* ZrHfS₂TeSe, nanosheet: SevenNet-0 (machine-learned potential) energy of mixing from HfZrS2Se2 and HfZrS2Te2 as such sheets -13.04 meV/atom
* Hf2Zr2S4Te3Se, sheet: GGA-PBEsol energy of mixing from HfZrS2Se2 and HfZrS2Te2 as such sheets 3.247 meV/atom